First-principles data

## monoclinic Sc9Ni3PtAu5 in Cm, No. 8, dopants far apart
DFT-HSE06 results
density of states within about 0.4 eV of the Fermi level: 0.527 states/eV per atom

## CaIrGaSn in Cmc21
DFT-PBEsol results
remark: without LO-TO splitting
top optical phonon: 218 cm⁻¹

## tetragonal Ti5PdSb2 in I4/mcm, No. 140
DFT-HSE06 results
density of states within about 0.4 eV of the Fermi level: 0.829 states/eV per atom

## PtNi2Cu3 in R-3m
DFT-PBEsol results
volume: 11.7 Å³ per atom

## tetragonal ScTi2PtN in I4/mcm, No. 140, neutral V_Ti, periodic cell with 30 atoms
DFT-r2SCAN results
largest shift of a host atom: 0.245 Å

## trigonal VHfNbC3 (11-20) surface in P3m1, No. 156, 7.8 Å thin film
r2SCAN+rVV10+SOC results
remark: doubtful: it includes the strain energy of another functional's geometry
surface energy: 3.63 J/m²

## orthorhombic ordered In0.5Al0.5N (010) surface in Pna2_1, No. 33, 16.6 Å thin film
DFT-PBEsol results
electron affinity: 4.31 eV

## Cs5AuBr4 in I4/mmm, (001) surface, 18.0 Å film
HSE12 results
calculated smallest direct gap: 3.464 eV

## Ba2Au4Sn3Sb in C222, In substituting for Au (site 1 of 3), 1 in 12
DFT-r2SCAN results
density of states within about 0.4 eV of the Fermi level: 0.384 states/eV per atom

## cubic HfCrFeAl (110) surface in F-43m, No. 216, 8.6 Å thin film
DFT (LDA) results
largest spin moment on one atom: 2.953 μB

## M'-lutetium tantalate
DFT-HSE06 results
calculated widest gap near the Fermi level: 5.676 eV
calculated gap between filled and empty levels: 5.676 eV

## TiIrSi in P-6m2
DFT-HSE06 results
calculated band gap: 0.00 eV

## monoclinic TaNb4Si3 in C2/c, No. 15, In_Si (next to 8 Nb and 2 Si), 1-in-12 replacement
GAM results
density of states within about 0.4 eV of the Fermi level: 0.589 states/eV per atom

## betaII-lithium iron silicate, Cu_Fe, 1-in-4 replacement
optB88-vdW results
net spin moment of the cell: 13 μB
largest spin moment on one atom: 3.662 μB

## monoclinic Ti6C3O2 (110) surface in C2/m, No. 12, 8.7 Å thin film
TM results
density of states within about 0.2 eV of the Fermi level: 0.572 states/eV per atom

## tetragonal V2MoO6 in P4_2/mnm, No. 136
DFT-PBEsol results
elastic constant C33: 438.3 GPa
elastic constant C44: 136.2 GPa
Poisson's ratio (Hill average): 0.293

## wurtz-stannite Ag2CdGeS4, As_S (site 2 of 3), 1-in-16 replacement
DFT-r2SCAN results
calculated widest gap near the Fermi level: 0.310 eV
calculated gap between filled and empty levels: 0.310 eV
expt.: undoped Ag2CdGeS4 (orthorhombic, Pna2_1, Pna21): band gap = 2.32 eV

## monoclinic ZrTiGe4O12 in C2, No. 5, neutral Li_i, periodic cell with 36 atoms
SCAN+rVV10 results
net spin moment of the cell: 1 μB
largest spin moment on one atom: 0.841 μB

## trigonal ordered PtS1.5Se0.5 in P3m1, No. 156, neutral Se_S (site 3 of 6), periodic cell with 36 atoms
HSE06+D3(BJ) results
calculated widest gap near the Fermi level: 0.750 eV
calculated gap between filled and empty levels: 0.750 eV

## trigonal Hg2ZnTe3 (11-20) surface in P3m1, No. 156, 4.5 Å thin film
r2SCAN+D3(BJ)-ATM results
calculated smallest direct gap: 1.864 eV

## Pt3Ag5 in P4/mmm, neutral Ag vacancy (site 1 of 3), 32-atom cell, Pt-rich
PET-MAD-S 1.6 (machine-learned potential) results
defect formation energy: 0.80 eV

## monoclinic YbLu3O4Cl4 in Pm, No. 6
HSE06+D3(BJ) results
remark: doubtful: it includes the strain energy of another functional's geometry
energy of mixing from YbOCl and LuOCl in the R-3m structure: 0.026 meV/atom

## MgZr3N4 in I4/mmm
r2SCAN+D3(BJ) results
density of states within about 0.2 eV of the Fermi level: 0.212 states/eV per atom

## rhombohedral Ru4Ir in R-3m, No. 166
r2SCAN+SOC results
remark: doubtful: it includes the strain energy of another functional's geometry
energy of formation: 0.06 eV per atom

## hexagonal Sc3AgAl3Ge2 (10-10) surface in P-62m, No. 189, 11.7 Å thin film
DFT-HSE06 results
remark: doubtful: it includes the strain energy of another functional's geometry
surface energy: 1.15 J/m²

## monoclinic SrGeN2 (001) surface in P2_1/c, No. 14, 5.2 Å thin film
optB88-vdW results
electron affinity: 2.20 eV

## tetragonal Zr4IrGa (100) surface in I422, No. 97, 16.5 Å thin film
DFT-HSE06 results
work function: 3.27 eV

## tetragonal LiIn5S4Se4 in P-42m, No. 111
SCAN+rVV10 results
remark: doubtful
hole mass (harmonic mean over directions): 0.562 m_e

## orthorhombic calcium thiosilicate (010) surface in Fddd, No. 70, 11.9 Å thin film
HSE03 results
calculated band gap: 3.46 eV

## orthorhombic Pd6Al5 (001) surface in Immm, No. 71, 6.4 Å thin film
HISS results
work function: 4.85 eV

## ThPt2Si2 in Fmmm
SevenNet-l3i5 (machine-learned potential) results
elastic constant C44: 61.59 GPa
Poisson's ratio (Hill average): 0.371
longitudinal speed of sound in a polycrystal: 4.131 km/s
transverse speed of sound in a polycrystal: 1.870 km/s
elastic Debye temperature: 238.9 K

## tetragonal La4SnPb3O4 in I4mm, No. 107
TM results
energy of mixing from LaSnO and LaPbO in the P4/nmm structure: 1.796 meV/atom